Task: estimate the r2SCAN+rVV10 result for W_4 on fully CH3-terminated Si(111) (one CH3 on each top Si atom) (putative global minimum, unreacted with the surface) (remark: this method missed its lab check; rests on an intact structure that is metastable against reacting with the surface; the program warned about an electronic state).
Answer: binding energy per atom against isolated adatoms (positive if bound) 3.31 eV, energy per atom relative to the bulk metal 4.78 eV, binding energy per atom against free atoms (positive if bound) 3.58 eV and energy to split into adsorbed clusters of 2 and 2 atoms 5.64 eV

Q: What does r2SCAN+rVV10 give for a 2-atom zinc nucleus on clean TiN(111) (Ti-terminated) (putative global minimum, unreacted with the surface) (remark: this method missed its lab check; the slab's magnetism may be an artefact)?
A: The binding energy per atom against isolated adatoms (positive if bound) is 0.08 eV, the energy to detach one atom as an isolated adatom is 0.16 eV, the energy per atom relative to the bulk metal is -0.31 eV and the binding energy per atom against free atoms (positive if bound) is 1.99 eV.